- VMo11 (space group Immm): PBEsol near-Fermi-level density of states (DOS, window half-width ≈ 0.4 eV) 0.602 states/eV per atom, shear modulus (VRH average) 121.6 GPa, Young's modulus (Voigt–Reuss–Hill average) 317.8 GPa, ν_H 0.307, longitudinal wave velocity of the polycrystalline aggregate 6.569 km/s, transverse acoustic velocity v_T in polycrystalline form 3.465 km/s
- NbTi2SnS8 (space group C2), sheet, 2 layers: r2SCAN calculated energy band gap 0.00 eV
- NaTl2AlF6 (space group Fm-3m), (110) surface, 11.7 Å film: r2SCAN ionization potential (IP) 7.04 eV
- titanium trichloride (TiCl₃) (space group C2/c), neutral Cl vacancy defect (Vac_Cl) (site 1 of 3), 32-atom cell, Ti-rich: HSE06+D3(BJ) (remark: doubtful: it includes the strain energy of another functional's geometry) formation enthalpy 0.58 eV
- ZrTl₄Te₄ (space group C2/m), neutral interstitial O atom (Oᵢ), 27-atom cell, from the pure elements: PBEsol formation enthalpy -2.11 eV
- InSbSe₃, free-standing 2D crystal: r2SCAN (remark: doubtful) CBM depth below vacuum 4.51 eV
- potassium nitrite (KNO₂) (space group P2₁/c), (0 0 1) facet, 16.8 Å film: HSE06 E_surf 0.10 J m⁻²
- aluminum tetraoxycarbide (Al₄CO₄) (space group Cmc2₁), Mo substitutional on Al (Mo_Al) (site 1 of 3), 1 in 24: PBEsol a-axis lattice constant 5.779 Å, unit cell dimension b 8.632 Å, lattice constant c 9.103 Å, average distance from the impurity site to the 4 nearest atoms 2.016 Å, relative change in mean atomic volume 1.094 %
- Ti2VMo5N4 (space group Pmm2), neutral Mo vacancy (site 1 of 5), 24-atom cell, from the pure elements: LDA (remark: doubtful: it includes the strain energy of another functional's geometry) formation enthalpy 3.07 eV
- MnCaCsCl₆(1 0 0) (space group C2), 6.9 Å film: r²SCAN+rVV10 highest spin magnetic moment among all atomic sites 3.670 μB
- Pb₆Se₅(0 1 0) (space group C2/m), 12.6 Å film: PBEsol ionization potential (IP) 4.39 eV
- SnSi₅N₈ (space group F4̄3m): GLLB-SC conduction-band effective mass 0.49 mₑ